First-principles data

r2SCAN+U run on CaMg4V3O12 (Cc) finished: energy above hull = 4 meV/atom, density = 3.51 g/cm³
r²SCAN run on Pd2US4 (I41/a) finished: formation energy = -1.04 eV/atom
r²SCAN run on CuCoCr4S8 (F-43m) finished: net magnetic moment = 0.59 μB/atom
r²SCAN run on Mg4SnGe (R-3m) finished: mean Bader basin volume (Mg) = 7.7 Å³, mean Bader basin volume (Sn) = 58.1 Å³, mean Bader basin volume (Ge) = 52.7 Å³
r²SCAN run on MnCu4Au (Cmmm) finished: resistivity times mean free path along worst axis = 12.8 ×10⁻¹⁶ Ω m²
r²SCAN run on U2Ru3Si5 (C2/c) finished: resistivity times mean free path along worst axis = 59.4 ×10⁻¹⁶ Ω m²
GW (G₀W₀@r2SCAN) run on BaSr5S6 (C2/m) finished: calculated band gap = 4.26 eV
r2SCAN+rVV10 run on Sr2NiCuSb2 (P-6m2) finished: interband ε2 (3 eV) = 6.4, interband ε2 (5 eV) = 5.6
r²SCAN run on K2NaSbF6 (P2_1/c) finished: field gradient Vzz (K) = -1.16 ×10²¹ V/m², field gradient's asymmetry (K) = 0.33, quadrupole coupling size (K) = 1.69 MHz, highest NQR line (K) = 0.860 MHz, field gradient Vzz (Na) = -0.138 ×10²¹ V/m², field gradient's asymmetry (Na) = 0.28
r²SCAN run on SrLaIn (P6_3/mmc) finished: mean Bader basin volume (Sr) = 23.1 Å³, mean Bader basin volume (La) = 30.4 Å³, mean Bader basin volume (In) = 50.6 Å³
r²SCAN run on CaZnIn2 (Cmcm) finished: shear modulus = 21.5 GPa, Young's modulus = 56.3 GPa, Poisson ratio = 0.31, density = 5.89 g/cm³, hydrostatic bulk modulus = 48.1 GPa, universal anisotropy index = 1.9
r2SCAN+rVV10 run on vanadium oxytrifluoride (Pna2_1) finished: formation energy = -2.85 eV/atom
r²SCAN run on La2NiPt3P4 (P-4m2) finished: mean Bader basin volume (La) = 19.8 Å³, mean Bader basin volume (Ni) = 13.1 Å³, mean Bader basin volume (Pt) = 19.6 Å³, mean Bader basin volume (P) = 15.9 Å³
r²SCAN run on Ti2CrFeIr2Al2 (P-4m2) (remark: metallic, and in good metals electrons carry most of the heat) finished: bulk over shear modulus = 1.72, longitudinal sound speed = 5.84 km/s, transverse sound speed = 3.34 km/s, mean sound speed = 3.71 km/s, Debye temperature = 460 K, minimum lattice thermal conductivity = 1.2 W/(m K)
r²SCAN run on LaPt2In2 (P2_1/m) finished: formation energy = -0.94 eV/atom
r²SCAN run on potassium perruthenate (I4_1/a) finished: distance to the next valence band of its spin = 2.33 eV
r²SCAN run on La2Pd3P4 (P-4m2) finished: electrons per atom (filled shells, P 3p) = 3.6, band centre from the Fermi level (filled shells, P 3p) = -4.10 eV
r2SCAN+U run on Ba2Cu2Cm2Ti2O11 (P4/mmm) finished: mean Bader charge (Ba) = 1.58 e, mean Bader charge (Cu) = 1.10 e, mean Bader charge (Cm) = 2.14 e, mean Bader charge (Ti) = 2.37 e, mean Bader charge (O) = -1.31 e
r²SCAN run on Y3ZnGa12 (P4/mmm) finished: states at the Fermi level = 0.30 per eV per atom
r²SCAN run on Y2AgAl (Pmma) finished: field gradient Vzz (Ag) = 1.43 ×10²¹ V/m², field gradient's asymmetry (Ag) = 0.67, field gradient Vzz (Al) = 0.46 ×10²¹ V/m², field gradient's asymmetry (Al) = 0.24, quadrupole coupling size (Al) = 1.65 MHz, highest NQR line (Al) = 0.489 MHz
r²SCAN run on ScCu3 (R-3m) finished: plasma frequency = 4.27 eV, rms Fermi velocity = 3.84 ×10⁵ m/s, resistivity times mean free path = 11.3 ×10⁻¹⁶ Ω m², lowest plasma frequency = 4.06 eV, highest plasma frequency = 4.66 eV, resistivity times mean free path along best axis = 10.1 ×10⁻¹⁶ Ω m²
r2SCAN+rVV10 run on Na2MnTe3 (C2/m) finished: formation energy = -0.72 eV/atom
r²SCAN run on Ni9Rh2Cu (P4/mmm) finished: net magnetic moment = 0.73 μB/atom
r²SCAN run on Y8IrAu2 (C2/m) finished: mean Bader basin volume (Y) = 20.5 Å³, mean Bader basin volume (Ir) = 46.2 Å³, mean Bader basin volume (Au) = 42.2 Å³